Calculated properties

In6AsSb5 (P-1), substitutional S impurity at the Sb site (site 3 of 3), sublattice concentration 1/10 by DFT (r2SCAN) => lattice constant a 4.200 Å, lattice constant b 7.278 Å, lattice constant c 11.38 Å, mean distance from the doped site to its 6 nearest neighbours 2.896 Å, change in volume per atom -1.762 %
Au5Cu3Sn8 (P-3m1) by DFT (PBEsol) => density of states within about 0.4 eV of the Fermi level 0.348 states/eV per atom
Pt2Au (P-3m1), (0001) surface, 7.0 Å film by WC (remark: doubtful: it includes the strain energy of another functional's geometry) => surface energy 1.7 J/m²
MgZn2N2 (P-3m1), (11-20) surface, 6.6 Å film by DFT (r2SCAN) => mean distance to the nearest neighbour 1.890 Å, distance between the film's outermost nuclei 5.466 Å, shortest distance between two atoms 1.804 Å
AuAg5Zn6 (C2/m) by DFT (PBEsol) => volume 15 Å³ per atom
Ba2IrBiO6 (P-1) by GAM (remark: doubtful: it includes the strain energy of another functional's geometry) => formation energy -1.4 eV per atom
LaAgOSe (P4/nmm) by DFT (PBEsol) => bulk modulus 78 GPa
Sr2CaZn3Sn4 (C222), substitutional Ba impurity at the Sr site, sublattice concentration 1/6 by DFT (PBEsol) => substitution energy -0.2 eV